Calculations on ZrHfIBr3Cl2 (P1) with MACE-MPA-0 (machine-learned potential) (remark: doubtful: it includes the strain energy of another functional's geometry) yield an E_mix (ref. HfZrI4Cl2 and HfZrBr4Cl2, both C2) of 5.729 meV per atom.